First-principles data

MgO:Be (rock salt, 2 Be_Mg in 16 f.u.), (111) layer, ε_biaxial = -1%, one quasi-random configuration, SG P1, pseudocubic setting with a ≤ b ≤ c; DFT-LDA (remark: the same calculation in r2SCAN+rVV10 missed its lab check; r2SCAN+rVV10 missed a lab check of how strain shifts anatase's soft mode); soft-mode frequency along the a axis: 405 1/cm; relative contribution of the soft mode to the lattice dielectric constant along b: 0.14; soft-mode fraction of the ionic dielectric constant along c: 0.30
perovskite CaTiO3 with 1 Mg for Ti and 2 Nb for Ti in 8 formula units, lowest arrangement found, stress-free, space group P1, pseudocubic axes a ≤ b ≤ c; DFT (PBEsol) (remark: the same calculation in r2SCAN+rVV10 missed its lab check; the cell is polar, so this may be a frozen ferroelectric's response); soft-mode frequency along the a axis: 78 1/cm; soft TO mode frequency for E ∥ b: 63 1/cm; frequency of the soft mode polarized along c: 63 1/cm; a-axis soft-mode contribution normalized to the a-axis ionic dielectric constant: 0.22; relative contribution of the soft mode to the lattice dielectric constant along b: 0.29; soft-mode fraction of the ionic dielectric constant along c: 0.28
perovskite BaZrO3 with 1 substitutional W_Zr and 1 V_Ba in 8 formula units, most stable configuration found, fully relaxed, R3m symmetry, pseudocubic a ≤ b ≤ c; DFT-LDA (remark: the same calculation in r2SCAN+rVV10 missed its lab check); soft-mode frequency along the a axis: 112 1/cm; soft TO mode frequency for E ∥ b: 112 1/cm; frequency of the soft mode polarized along c: 112 1/cm; a-axis soft-mode contribution normalized to the a-axis ionic dielectric constant: 0.12; relative contribution of the soft mode to the lattice dielectric constant along b: 0.12; soft-mode fraction of the ionic dielectric constant along c: 0.12
1 Ge_Mg + 1 V_Mg in 16-formula-unit rock-salt MgO, most stable configuration found, fully relaxed, I4/mmm symmetry, pseudocubic a ≤ b ≤ c; DFT-LDA (remark: the same calculation in r2SCAN+rVV10 missed its lab check); soft-mode frequency along the a axis: 351 1/cm; soft TO mode frequency for E ∥ b: 351 1/cm; frequency of the soft mode polarized along c: 422 1/cm; a-axis soft-mode contribution normalized to the a-axis ionic dielectric constant: 0.23; relative contribution of the soft mode to the lattice dielectric constant along b: 0.23; soft-mode fraction of the ionic dielectric constant along c: 0.44
Sr4Hf3O10 (Ruddlesden-Popper), (001) epilayer, biaxial strain -2%, SG P21/c, ideal R-P axes, a ≤ b; DFT-LDA (remark: the same calculation in r2SCAN+rVV10 missed its lab check; the Ruddlesden-Popper cell can't hold tilts that may lower it; r2SCAN+rVV10 missed a lab check of how strain shifts anatase's soft mode); soft-mode frequency along the a axis: 106 1/cm; soft TO mode frequency for E ∥ b: 106 1/cm; frequency of the soft mode polarized along c: 250 1/cm; a-axis soft-mode contribution normalized to the a-axis ionic dielectric constant: 0.15; relative contribution of the soft mode to the lattice dielectric constant along b: 0.15; soft-mode fraction of the ionic dielectric constant along c: 0.45
perovskite-phase NaTaO3, (111) film, -2% epitaxial strain, P21/c structure, pseudocubic cell with a ≤ b ≤ c; DFT-LDA (remark: the same calculation in r2SCAN+rVV10 missed its lab check; r2SCAN+rVV10 missed a lab check of how strain shifts anatase's soft mode; the soft mode is very sensitive to the pseudopotentials); soft-mode frequency along the a axis: 107 1/cm; soft TO mode frequency for E ∥ b: 107 1/cm; frequency of the soft mode polarized along c: 107 1/cm; a-axis soft-mode contribution normalized to the a-axis ionic dielectric constant: 0.11; relative contribution of the soft mode to the lattice dielectric constant along b: 0.39; soft-mode fraction of the ionic dielectric constant along c: 0.39
Ba-substituted Ruddlesden-Popper Sr5Ti4O13 (2 Ba on Sr sites per 2 f.u.), lowest arrangement found, stress-free, space group Cm, the ideal Ruddlesden-Popper cell's axes a ≤ b; r2SCAN+rVV10 (remark: this method missed its lab check; functionals disagree on whether it's polar; the cell is polar, so this may be a frozen ferroelectric's response); soft-mode frequency along the a axis: 52 1/cm; soft TO mode frequency for E ∥ b: 52 1/cm; frequency of the soft mode polarized along c: 176 1/cm; a-axis soft-mode contribution normalized to the a-axis ionic dielectric constant: 0.29; relative contribution of the soft mode to the lattice dielectric constant along b: 0.29; soft-mode fraction of the ionic dielectric constant along c: 0.18
perovskite SrZrO3 with 1 N for O and 1 F for O in 8 formula units, lowest arrangement found, stress-free, space group P1, pseudocubic axes a ≤ b ≤ c; DFT-LDA (remark: the same calculation in r2SCAN+rVV10 missed its lab check; the cell is polar, so this may be a frozen ferroelectric's response); soft-mode frequency along the a axis: 216 1/cm; soft TO mode frequency for E ∥ b: 216 1/cm; frequency of the soft mode polarized along c: 151 1/cm; a-axis soft-mode contribution normalized to the a-axis ionic dielectric constant: 0.14; relative contribution of the soft mode to the lattice dielectric constant along b: 0.12; soft-mode fraction of the ionic dielectric constant along c: 0.12
Ruddlesden-Popper Sr4Ti3O10 with 2 La for Sr and 2 Na for Sr in 2 formula units, lowest arrangement found, stress-free, space group Pc, the ideal Ruddlesden-Popper cell's axes a ≤ b; DFT-LDA (remark: the same calculation in r2SCAN+rVV10 missed its lab check; the Ruddlesden-Popper cell can't hold tilts that may lower it; the cell is polar, so this may be a frozen ferroelectric's response; its symmetry isn't settled); soft-mode frequency along the a axis: 142 1/cm; soft TO mode frequency for E ∥ b: 142 1/cm; frequency of the soft mode polarized along c: 192 1/cm; a-axis soft-mode contribution normalized to the a-axis ionic dielectric constant: 0.18; relative contribution of the soft mode to the lattice dielectric constant along b: 0.18; soft-mode fraction of the ionic dielectric constant along c: 0.14
perovskite-type SrTiO3 in which bismuth replaces 2 of the strontium atoms and scandium replaces 2 of the titanium atoms in 8 formula units, a single unstressed quasirandom cell of Cc symmetry, pseudocubic lattice parameters a ≤ b ≤ c; r2SCAN+rVV10 (remark: this method missed its lab check; the cell is polar, so this may be a frozen ferroelectric's response; omits the quantum motion that keeps real SrTiO3 non-polar); soft-mode frequency along the a axis: 38 1/cm; soft TO mode frequency for E ∥ b: 279 1/cm; frequency of the soft mode polarized along c: 279 1/cm; a-axis soft-mode contribution normalized to the a-axis ionic dielectric constant: 0.26; relative contribution of the soft mode to the lattice dielectric constant along b: 0.12; soft-mode fraction of the ionic dielectric constant along c: 0.12
layered perovskite Sr5Ti4O13 (Ruddlesden-Popper) with 1 La in place of Sr and 1 Al in place of Ti for every 2 formula units, most stable ordering found, fully relaxed to zero stress, space group P1, a ≤ b in the undistorted Ruddlesden-Popper cell; DFT (PBEsol) (remark: the same calculation in r2SCAN+rVV10 missed its lab check; functionals disagree on whether it's polar; the cell is polar, so this may be a frozen ferroelectric's response); soft-mode frequency along the a axis: 40 1/cm; soft TO mode frequency for E ∥ b: 55 1/cm; frequency of the soft mode polarized along c: 278 1/cm; a-axis soft-mode contribution normalized to the a-axis ionic dielectric constant: 0.18; relative contribution of the soft mode to the lattice dielectric constant along b: 0.28; soft-mode fraction of the ionic dielectric constant along c: 0.19
Sr2HfO4 (Ruddlesden-Popper), (001) epilayer, biaxial strain 0%, SG P42/ncm, ideal R-P axes, a ≤ b; DFT-LDA (remark: the same calculation in r2SCAN+rVV10 missed its lab check; r2SCAN+rVV10 missed a lab check of how strain shifts anatase's soft mode); soft-mode frequency along the a axis: 137 1/cm; soft TO mode frequency for E ∥ b: 137 1/cm; a-axis soft-mode contribution normalized to the a-axis ionic dielectric constant: 0.10; relative contribution of the soft mode to the lattice dielectric constant along b: 0.10